DFT results

Mg₂P₂Sr (P3̄m1, No. 164), hydrogen interstitial | the study of a defect (r2SCAN, against HSE06's band edges) | mid-gap defect formation energy in the most favourable chemical-potential limit: 1.53 eV
MgHg2CdTe4 (I-42m), interstitial Na | the study of a defect (r2SCAN+rVV10, against HSE06's band edges) | mid-gap defect formation energy in the most favourable chemical-potential limit: 0.24 eV | midgap interstitial formation energy E_form relative to the elemental phase: -1.31 eV